According to r2SCAN, Li2ZnCl4 (Cmmm) has a crystal density of 2.74 g cm⁻³, an energy above the lowest-energy combination of other phases of 16 meV per atom and an atomisation energy per atom of 3.17 eV per atom.